r2SCAN+rVV10 run on MgSiO3 glass, reaction Mg-O + H2O → Mg-OH + H-O of one molecule with one Mg-O bond, at one 1.99 Å bond picked as typical, with the attacked Mg bonded to 5 O, and the leaving O to 1 Si and 2 Mg at angles of 121° and 145° to the bond, in the product (remark: a learned potential made the glass; other bonds change too; the attacked bond doesn't fully break; the product is barely a minimum) finished: Bader effective charge of the Mg being attacked = 1.71 e, Bader charge on the leaving O atom = -1.51 e, Bader charge q of the O from the incoming molecule = -1.42 e, AIM charge on the hydrogen atom being transferred = 0.65 e
r2SCAN+rVV10 run on MgAl2O4 glass, reaction Mg-O + H2O → Mg-OH + H-O of one molecule with one Mg-O bond, at one 2.05 Å bond picked as typical, with the attacked Mg bonded to 5 O, and the leaving O to 3 Al and 1 Mg at angles of 96°, 111° and 114° to the bond, with the molecule beside it, before it reacts (remark: a learned potential made the glass; other bonds change too) finished: Bader effective charge of the Mg being attacked = 1.68 e, Bader charge on the leaving O atom = -1.61 e, Bader charge q of the O from the incoming molecule = -1.43 e, AIM charge on the hydrogen atom being transferred = 0.64 e